Simulation summary

At the PBEsol level, CuSbSc (10-19) (P6_3mc, hexagonal) shows a surface formation energy of 1.3 J m-2.
At the r²SCAN+rVV10 level, CsN12Ti9 (C2/m, monoclinic) shows a magnetization M of 0.0 μB/atom.
At the r²SCAN level, alpha-O4SZn shows a compression modulus of 80 GPa.
At the r²SCAN level, Al2O6Te (P321, trigonal) shows a crystallographic density D_x of 5.33 g/cc, a ΔE vs. competing phases of 66 meV per atom and an energy of cohesion of 5.26 eV atom⁻¹.
At the r²SCAN level, ErRh3Si2 (Imma, orthorhombic) shows a cell volume per atom of 16 Å³/atom.
At the r²SCAN level, BeO3Th (210) (Pm-3m, cubic) shows an IP of 5.7 eV.
At the r²SCAN level, WReSi4 (P4/mmm) shows a magnetization M of 0.0 μB/atom.
According to PBE0, F8Ga3 (C2/c, monoclinic) has a ΔH_f of -2.7 eV atom⁻¹.
According to PBEsol, O6TeTl2 (P4_2/mnm, tetragonal) has a cell volume per atom of 14 Å³/atom.
According to r²SCAN, CLi2Mn (P6/mmm, hexagonal) has a ΔH_f of 0.1 eV atom⁻¹.
At the r²SCAN level, Au2MgMn3Te12 (P2/m, monoclinic) shows a cell volume per atom of 29 Å³/atom.
At the HSE06 level, O12Sc2Si3Sr3 (Ia-3d, cubic) shows a cell volume per atom of 12 Å³/atom.
At the r²SCAN+U level, LiMg14Ni4MoO20 (P21/m) shows a crystallographic density D_x of 4.43 g/cc and a ΔE vs. competing phases of 15 meV per atom.
According to r²SCAN, ScPtAl (Imma) has a magnetization M of 0.0 μB/atom.
At the r²SCAN+rVV10 level, CaInTe2 (P4/mmm, tetragonal) shows a compression modulus of 44 GPa.
According to r²SCAN, AlHfHg (P2/m, monoclinic) has a ΔH_f of -0.2 eV atom⁻¹.
At the r²SCAN+rVV10 level, Mg4SSe3 (P-6m2, hexagonal) shows a compression modulus of 71 GPa.
According to the study of a defect (r²SCAN, against HSE06's band edges), hydrogen in an interstitial position in AsDyOZn (P6_3mc, hexagonal) has a mid-gap defect formation energy in the most favourable chemical-potential limit of 0.34 eV.
At the r²SCAN+rVV10 level, Al3SbTe3 (Cm) shows a ΔH_f of -0.4 eV atom⁻¹.
According to optB86b-vdW, As4LaLi6Y (P-3m1, trigonal) has a crystallographic density D_x of 4.35 g/cc and a ΔE vs. competing phases of 2 meV per atom.
At the r²SCAN level, AgNpO4 (Cmmm, orthorhombic) shows a modulus of rigidity (G) of 23 GPa and a modulus of elasticity of 62 GPa.
At the r²SCAN+U+rVV10 level, Cu2O5Si2 (Ccc2, orthorhombic) shows a computed band gap E_g of 2.6 eV.
According to r²SCAN, GaPtTi (P6_3/mmc, hexagonal) has a compression modulus of 170 GPa.
At the HSE06 level, CsTcO4 (Pnma) shows a computed band gap E_g of 5.1 eV.